Simulation summary

gas-phase reaction Ni(CO)3(PH3) → Ni(CO)2(PH3) + CO
functional: PBE0-D3(BJ)
interatomic distance from nickel to the carbon atom of the leaving ligand in the reactant: 1.788 Å
summed Wiberg-Mayer bond order to the departing ligand: 0.65
relaxed force constant of the breaking bond: 245 N/m
Bader charge of the leaving ligand in the reactant: -0.17 e
bond snapping energy (electronic, unrelaxed fragments): 178 kJ mol⁻¹